(001)-oriented polar orthorhombic ZrO2 (space group Pca2_1) between short-circuited (110)-oriented molybdenum electrodes, 8 cation planes thick, bcc Mo strained to fit the film, abrupt single-domain model, polarization counted from cubic fluorite, with 1/2 F added for each outermost cation at its top interface, polarized away from the top interface, at the interface that the polarization points away from by r2SCAN+rVV10 (remark: not checked against measurements) -> number of contacts per unit area between film Zr and electrode Mo atoms 21.3 per nm², shortest distance from a film zirconium atom to an electrode molybdenum atom 3.13 Å, average Zr(film)–Mo(electrode) contact distance 3.49 Å